DFT results

[r2SCAN+rVV10] amorphous SiO2 with 4.1 OH per nm², reaction O-SiHCl2* + H2O → O-SiHCl(OH)* + HCl (co-reactant's ligand exchange; following O-H* + SiHCl3 → O-SiHCl2* + HCl; the grafted Si is bonded to one O of the surface), 1.45 nm² cell (remark: one patch of a glass that a learned potential made): length of the new Si-O bond in the product = 1.63 Å, length of the new H-O bond in the product = 0.97 Å